Simulation summary

monoclinic ordered Ta₀.₅Nb₀.₅S₂ [P2/m]
functional: DFT (r2SCAN)
remark: doubtful: it includes the strain energy of another functional's geometry
energy of mixing from TaS2 and NbS2 in the R-3m structure: -3.578 meV/atom